Crystal; Symmetry; Case; Method; Remark; Result
Se2 Ti1; -; sheet, lattice fixed to that of TiS2; DFT-PBEsol; -; average DOS within approximately ±0.2 eV of the Fermi level 0.348 states/eV per atom
Be3AlPBi2; P-6m2; -; WC; -; average DOS within approximately ±0.2 eV of the Fermi level 0.243 states/eV per atom
Ge1 O2 Pd1; R-3m, no. 166; (0001) plane strained biaxially by +2.4%; PW91; -; "average DOS within approximately ±0.2 eV of the Fermi level 0.582 states/eV per atom; average vF 2.778 10⁵ m/s"
C1 Fe1 O2 Sr1; P4/mmm, no. 123; -; DFT (LDA); -; "average DOS within approximately ±0.2 eV of the Fermi level 0.407 states/eV per atom; degree of spin polarisation around EF -8.82 %; largest on-site spin moment 1.815 Bohr magnetons"
Bi1 O6 Sc2 Ti1; R32, no. 155; under 6 GPa pressure; DFT-r2SCAN; doubtful; "average DOS within approximately ±0.2 eV of the Fermi level 0.164 states/eV per atom; degree of spin polarisation around EF 93.51 %"
B1 P2 Sb1; P3m1, no. 156; -; r2SCAN+D3(BJ); -; "average DOS within approximately ±0.2 eV of the Fermi level 0.336 states/eV per atom; average vF 7.246 10⁵ m/s"
TaVWC3; Imm2; -; DFT-PBE; -; "average DOS within approximately ±0.2 eV of the Fermi level 0.520 states/eV per atom; orientationally averaged unscreened plasma frequency 6.136 eV; orientation-averaged ρλ product 7.239 10⁻¹⁶ Ω m²"
ZrTaSi2; Pmmn; -; DFT-PBEsol; -; average DOS within approximately ±0.2 eV of the Fermi level 0.426 states/eV per atom
In4C2Ge; R3m; -; r2SCAN+rVV10; -; average DOS within approximately ±0.2 eV of the Fermi level 0.283 states/eV per atom
Au2 La1 Mn1; P4/mmm, no. 123; (001) plane strained biaxially by +1%; DFT-PBEsol; -; "average DOS within approximately ±0.2 eV of the Fermi level 0.681 states/eV per atom; average vF 4.270 10⁵ m/s; degree of spin polarisation around EF -29.00 %; largest on-site spin moment 3.934 Bohr magnetons; E_strain 1.396 meV per atom; avg. in-plane stress (+ = tension) 0.974 GPa"
Re1 W3; Immm, no. 71; +1.5% [001] uniaxial strain; DFT-PBEsol; -; "average DOS within approximately ±0.2 eV of the Fermi level 0.636 states/eV per atom; average vF 6.202 10⁵ m/s; E_strain 4.410 meV per atom; uniaxial normal stress (compression negative) 6.100 GPa"
B2 RuAl; Pm-3m, no. 221; -; AM05; -; "average DOS within approximately ±0.2 eV of the Fermi level 0.790 states/eV per atom; average vF 5.592 10⁵ m/s"
AlAg; Cmmm; -; revPBE; -; "average DOS within approximately ±0.2 eV of the Fermi level 0.266 states/eV per atom; average vF 10.23 10⁵ m/s"
Co1 Fe1 Ni1; P3m1, no. 156; applied [0001]–[1-100] shear of +2.4%; DFT-PBE; -; "average DOS within approximately ±0.2 eV of the Fermi level 1.228 states/eV per atom; average vF 2.433 10⁵ m/s; degree of spin polarisation around EF -72.57 %; largest on-site spin moment 2.499 Bohr magnetons; E_strain 0.442 meV per atom; τ_shear 0.464 GPa"
C3 Ta2 Ti1; P-3m1, no. 164; -; DFT-r2SCAN; -; average DOS within approximately ±0.2 eV of the Fermi level 0.294 states/eV per atom
gamma′-TaCo3; -; -; DFT-PBE; -; "average DOS within approximately ±0.2 eV of the Fermi level 1.003 states/eV per atom; average vF 2.493 10⁵ m/s"